The Cu_Hf defect in hafnium zirconate (HfZrO4) (space group Pc) (polar orthorhombic phase, Hf and Zr in alternate (001) planes, charge +1, spin 2, about C1 symmetry) was studied in DD-PBE0 on HSE06 geometries (remark: this charge is never the stable one; a lower, rearranged state exists), where its N↑ − N↓ summed over all Cu atoms equals 0.99 electrons, its N↑ − N↓ summed over all Hf atoms equals -0.02 electrons, its N↑ − N↓ summed over all O atoms equals 3.06 electrons and its N↑ − N↓ summed over all Zr atoms equals -0.03 electrons.
Within ωB97X-D3(BJ), gaseous TiCl2Br2⁺ (doublet, cation of: dibromodichlorotitanium) is found to have a ZPE correction of 0.136 eV, a harmonic wavenumber of the lowest-frequency vibration of 69 cm^-1 and a highest harmonic frequency of 587 cm^-1.